- CaY₂Se₄ [Imma, orthorhombic]: DFT-LDA mean electron mass 0.38 electron masses